Simulation summary

formula & case & method & remark & 0 K thermochemical threshold energy [eV] \\
\hline
the gas-phase ion-pair formation e⁻ + CF3CF2CH3 → CH3CF2CF2⁺ + F⁻ + e⁻ & parent molecule: 1,1,1,2,2-pentafluoropropane & PBE0-D3(BJ)//ωB97X-D3(BJ) & not checked against measurements & 10.58 \\
electron-impact cracking of SiHFBrI gas to SiHBrI⁺ + F + 2e⁻ & - & B2GP-PLYP-D3(BJ)//ωB97X-D3(BJ) & not checked against measurements & 13.78 \\
gas-phase dissociative electron attachment e⁻ + Ir(EtCp)(CO)2 → Ir(CO)2⁻ + EtCp & - & r2SCAN-D4//ωB97X-D3(BJ) & not checked against measurements & 1.82 \\
gas-phase ion-pair dissociation e⁻ + GeH2Cl2 → GeHCl2⁺ + H⁻ + e⁻ & - & CCSD(T)//ωB97X-D3(BJ) & not checked against measurements & 10.90 \\
the gas-phase dissociative electron attachment e⁻ + As(OEt)3 → As(OEt)2 + OEt⁻ & - & PBE0-D3(BJ)//ωB97X-D3(BJ) & not checked against measurements & 1.64 \\
electron attachment to an isolated Fe(CO)(NO) molecule with dissociation into neutral Fe(CO) and the NO⁻ anion & - & ωB97M-V//ωB97X-D3(BJ) & not checked against measurements; the double hybrid and the other functionals disagree; spin-contaminated; a ground state's spin is unsure & 2.18 \\
the gas-phase dissociative ionization e⁻ + HfBr(NMe2) → Hf(NMe2) + Br⁺ + 2 e⁻ & - & PBE0-D3(BJ)//ωB97X-D3(BJ) & not checked against measurements; includes a large, rough spin-orbit shift; the spin-orbit correction may lower a closed shell slightly too much & 16.30 \\
gas-phase ion-pair formation e⁻ + Hf(NEtMe)2 → Hf(NEtMe)⁺ + NEtMe⁻ + e⁻ & - & r2SCAN-D4//ωB97X-D3(BJ) & not checked against measurements & 8.82 \\
electron-impact ion-pair formation from gas-phase Ir(CO)(N2) producing Ir(N2)⁻ and CO⁺ & - & PBE0-D3(BJ)//ωB97X-D3(BJ) & not checked against measurements; a ground state's spin is unsure & 15.81 \\
electron-attachment-induced CO loss from gas-phase RuI2(CO)4 giving RuI2(CO)3⁻ & - & r2SCAN-D4//ωB97X-D3(BJ) & not checked against measurements & -1.67 \\
gas-phase dissociative ionization e⁻ + GeHMeCl2 → GeMeCl2 + H⁺ + 2 e⁻ & - & r2SCAN-D4//ωB97X-D3(BJ) & not checked against measurements & 16.86 \\
gas-phase dissociative ionization e⁻ + IrCp(CO)(N2) → IrCp(N2) + CO⁺ + 2 e⁻ & - & r2SCAN-D4//ωB97X-D3(BJ) & not checked against measurements & 16.81 \\
gas-phase dissociative ionization e⁻ + C3F8 → n-C3F7 + F⁺ + 2 e⁻ & parent molecule: octafluoropropane & r2SCAN-D4//ωB97X-D3(BJ) & - & 22.67 \\
gas-phase ion-pair formation e⁻ + Sn(dmamp)2 → Sn(dmamp)⁺ + dmamp⁻ + e⁻ & dmamp: 1-dimethylamino-2-methyl-2-propoxo & PBE0-D3(BJ)//ωB97X-D3(BJ) & not checked against measurements & 7.33 \\
the gas-phase ion-pair formation e⁻ + CH3CHF2 → CHF2⁺ + CH3⁻ + e⁻ & parent molecule: 1,1-difluoroethane & PBE0-D3(BJ)//ωB97X-D3(BJ) & not checked against measurements & 12.84 \\
gas-phase dissociative ionization e⁻ + TeH(vinyl) → TeH⁺ + C2H3 + 2 e⁻ & - & B2GP-PLYP-D3(BJ)//ωB97X-D3(BJ) & not checked against measurements & 11.56 \\